Computed values

Mg6SiO8 (space group Fm-3m), Au incorporated on the Mg sublattice (Au_{Mg}), sublattice concentration 1/12 by PBEsol+D3 (remark: doubtful: it includes the strain energy of another functional's geometry) => substitution energy 7.79 eV
KHS (space group Pmc21) by hybrid DFT (HSE06) => calculated band gap 4.11 eV
Sn3Pt2S10 (space group C2/m) by rVV10 => hole mass (harmonic mean over directions) 0.655 m_e, shear modulus (Hill average) 21.76 GPa, Young's modulus (Hill average) 55.01 GPa, Poisson's ratio (Hill average) 0.264
Mg4PtPdGe2 (space group P-6m2) by r2SCAN+SOC => density of states within about 0.2 eV of the Fermi level 0.221 states/eV per atom
Sc5As2Se2 (space group Cmce), Y incorporated on the Sc sublattice (Y_{Sc}) (next to 4 As and 2 Se), sublattice concentration 1/20 by PET-OMAD-S (machine-learned potential) => substitution energy 0.51 eV
Co2AuSn4 (space group R-3m) by DFT (PBEsol) (remark: without LO-TO splitting) => highest zone-center phonon 209 cm⁻¹
Ag2Cu3 (space group P4/mmm), (110) face, 7.9-Å-thick slab by r2SCAN+SOC => calculated band gap 0.00 eV
Mg3Rh2PdIn3 (space group P-62m) by DFT (LDA) => density of states within about 0.4 eV of the Fermi level 0.448 states/eV per atom
Zr2VCN2 (space group P3m1), neutral vacancy on the N sublattice (v_{N}) (next to 6 Zr), 24-atom supercell, elemental reference states by DFT (PBEsol) => formation energy 3.57 eV
Ni3Ti-type TiPt3, Sr incorporated on the Ti sublattice (Sr_{Ti}) (site 2 of 2), sublattice concentration 1/12 by DFT (r2SCAN) => lattice constant a 5.584 Å, lattice constant c 9.072 Å, mean distance from the doped site to its 12 nearest neighbours 2.909 Å, change in volume per atom 1.575 %
TiPtAl (space group P63/mmc), neutral Pt vacancy, 36-atom cell by OFR2 => density of states within about 0.4 eV of the Fermi level 0.744 states/eV per atom
ScTi2PtN (space group I4/mcm) by r2SCAN+SOC => density of states within about 0.4 eV of the Fermi level 0.497 states/eV per atom
UPt3 (space group P63/mmc), (0001) face, 9.9-Å-thick slab by DFT (r2SCAN) (remark: doubtful: the cell isn't fully relaxed) => work function 4.41 eV
PtSbSe (space group P3m1), (11-20) surface, 3.9 Å film by hybrid DFT (HSE06) (remark: doubtful) => density of states within about 0.2 eV of the Fermi level 0.667 states/eV per atom
BaAgBi (space group P-6m2) by r2SCAN+SOC (remark: doubtful) => density of states within about 0.4 eV of the Fermi level 0.199 states/eV per atom
HfSc3Zn2Al6 (space group R3m) by MS0 => density of states within about 0.4 eV of the Fermi level 0.589 states/eV per atom
BaCaGa (space group P4/nmm) by BEEF-vdW => density of states within about 0.4 eV of the Fermi level 1.295 states/eV per atom
Hf3ZrS2Se6 (space group P1) by r2SCAN+D3(BJ) => lattice constant a 6.149 Å, lattice constant b 7.457 Å, lattice constant c 7.458 Å
Cu4La3SbO4S2Se2 (space group I4mm) by SevenNet-l3i5+D3(BJ) (machine-learned potential) => bulk modulus 86 GPa
Ti3NbC2N2 (space group Cmmm), neutral N-on-C antisite, 32-atom cell, from the pure elements by DFT (PBEsol) => formation energy -1.63 eV
Zr6GaBi2 (space group P-62m) by DFT (PBEsol) => volume 22.1 Å³ per atom
Zr2Se3Te (space group Cc) by DFT (LDA) (remark: doubtful: it includes the strain energy of another functional's geometry) => formation energy -1.25 eV per atom
MgY2F8 (space group C2/m), (010) surface, 10.5 Å film by mBEEF => ionization energy 8.98 eV
TaW3S2Se6 (space group Pm) by r2SCAN+rVV10 => density of states within about 0.4 eV of the Fermi level 0.242 states/eV per atom
CaPtAl2 (space group R3m), Hf incorporated on the Ca sublattice (Hf_{Ca}), sublattice concentration 1/8 by r2SCAN+D3(BJ) => density of states within about 0.4 eV of the Fermi level 0.388 states/eV per atom
Fe3Co7Pd2 (space group Pmmm), neutral Pd-on-Fe antisite (Pd_{Fe}) (next to 8 Co and 4 Fe), 36-atom supercell, elemental reference states by DFT (PBEsol) => formation energy 0.15 eV
Zr2Co2Al (space group Immm), neutral vacancy on the Zr sublattice (V_{Zr}), 30-atom supercell, elemental reference states by DFT (PBEsol) => formation energy 3.52 eV
zinc orthosilicate (space group I-42d), Pb incorporated on the Zn sublattice (Pb_{Zn}), sublattice concentration 1/8 by hybrid DFT (HSE06) => calculated widest gap near the Fermi level 3.660 eV, calculated gap between filled and empty levels 3.660 eV; vs experiment: undoped Zn2SiO4 (willemite, R-3): band gap = 5.4 eV
Pb3Sn2SSe4 (space group I4/mmm), (100) face, 4.2-Å-thick slab by hybrid DFT (HSE06) => calculated smallest direct gap 2.055 eV
ScZr2P (space group Cmcm), (001) surface, 12.5 Å film by r2SCAN+SOC => work function 3.28 eV
Sn3Se4 (space group R-3m), neutral vacancy on the Sn sublattice (V_{Sn}) (site 1 of 2), 28-atom supercell, Se-rich conditions by rVV10 => formation energy 0.26 eV
MgSc4PdCu2 (space group R-3m), (11-20) face, 11.7-Å-thick slab by optPBE-vdW => density of states within about 0.2 eV of the Fermi level 0.964 states/eV per atom